Calculated properties

[r2SCAN meta-GGA] orthorhombic AgAlLa2S5 in Cmc21: field gradient Vzz (Ag) = 2.28 ×10²¹ V/m², field gradient's asymmetry (Ag) = 0.62, field gradient Vzz (Al) = 0.47 ×10²¹ V/m², field gradient's asymmetry (Al) = 0.17, quadrupole coupling size (Al) = 1.66 MHz, highest NQR line (Al) = 0.494 MHz
[r2SCAN meta-GGA] rhombohedral Ag2BaIn4Pt in R-3m: energy of formation = -0.37 eV per atom
[r2SCAN meta-GGA] tetragonal SnY5Zn2 in I4/mcm: nearest neighbours (Y–Zn) = 3.01 Å, nearest neighbours (Y–Sn) = 3.26 Å
[r2SCAN meta-GGA] orthorhombic As3CaFe4 in Pnma: net moment = 0.00 μB per atom
[r2SCAN+rVV10] tetragonal AuRbTe2 in P4/mbm: mean electron mass = 0.60 electron masses
[r2SCAN meta-GGA] hexagonal Al3Hf3RuSi2 in P-62m: interband ε2 (0.5 eV) = 51, interband ε2 (0.75 eV) = 35, interband ε2 (1 eV) = 34, interband ε2 (1.25 eV) = 26, interband ε2 (1.5 eV) = 19, interband ε2 (2 eV) = 26
[r2SCAN meta-GGA] orthorhombic NiRuZnZr in Pmmm: interband ε2 (3 eV) = 20, interband ε2 (5 eV) = 9.0
[r2SCAN meta-GGA] CaAl7 in Fm-3m: plasma frequency = 7.40 eV, rms Fermi velocity = 10.3 ×10⁵ m/s, resistivity times mean free path = 10.0 ×10⁻¹⁶ Ω m²
[r2SCAN+rVV10] monoclinic As3GeNa in P21/m: hole mass (normal to the bc plane) = 0.20 m_e, hole mass (along b) = 1.3 m_e, hole mass (along c) = 1.7 m_e
[r2SCAN+rVV10 shifted to the HSE06 gap] Rb2CeTe3 in C2/m: refractive index at long wavelengths = 2.60, electronic permittivity = 6.74, refractive index at 589 nm = 2.47, birefringence at long wavelengths = 0.269, birefringence at 589 nm = 0.206, onset of direct absorption at 1 per μm = 1.56 eV
[r2SCAN meta-GGA] hexagonal B6Ta2Ti in P6/mmm: plasma frequency = 7.51 eV, rms Fermi velocity = 8.99 ×10⁵ m/s, resistivity times mean free path = 8.05 ×10⁻¹⁶ Ω m², lowest plasma frequency = 7.47 eV, highest plasma frequency = 7.57 eV, resistivity times mean free path along best axis = 7.82 ×10⁻¹⁶ Ω m²
[r2SCAN meta-GGA] Y6Ru5Au in Immm: reflectance (450 nm) = 39 %, reflectance (550 nm) = 44 %, reflectance (633 nm) = 54 %, reflectance (650 nm) = 57 %
[r2SCAN shifted to the HSE06 gap] LiGdCr2O8 in I-4m2: refractive index at 589 nm (across c) = 2.18, refractive index at 589 nm (along c) = 2.31
[r2SCAN meta-GGA] monoclinic CrCuS4Zr in Cm: mean electron mass = 0.71 electron masses
[r2SCAN meta-GGA] trigonal AlCa2Zn6 in P-3m1: colour CIELAB (L*) = 89, colour CIELAB (a*) = 1, colour CIELAB (b*) = 6, colour CIELAB (C*) = 6
[r2SCAN+rVV10] trigonal S6SrUZr in P-31c: field gradient Vzz (Zr) = -2.39 ×10²¹ V/m², field gradient's asymmetry (Zr) = 0.00, quadrupole coupling size (Zr) = 10.2 MHz, highest NQR line (Zr) = 3.05 MHz, field gradient Vzz (S) = 1.39 ×10²¹ V/m², field gradient's asymmetry (S) = 0.64